DFT results

Pd2SeI2 in I41/amd / HSE06 / volume per atom: 35.0 Å^3/atom
Li2PbMgSn2O8 in P43212 / r²SCAN / density ρ: 5.89 g cm⁻³ / ΔE vs. competing phases: 15 meV atom⁻¹ / cohesive energy (E_coh): 4.55 eV/atom
CoAl3O6 in R-3 / r²SCAN / shear elastic modulus: 161 GPa / modulus of elasticity: 401 GPa
Fe6AlSi in Fm-3m / r²SCAN / theoretical bandgap energy: 0.00 eV